Simulation summary

## Th2CuAgAsPO2 (Pmm2), 1:1 superlattice
OFR2 results
near-Fermi-level density of states (DOS, window half-width ≈ 0.4 eV): 0.039 states/eV per atom

## HfTiGe (P4/mbm), 1:1 superlattice
MS2 results
remark: doubtful: the average over energy may be far from the value at the Fermi level itself, and can even change the other way
near-Fermi-level density of states (DOS, window half-width ≈ 0.4 eV): 0.524 states/eV per atom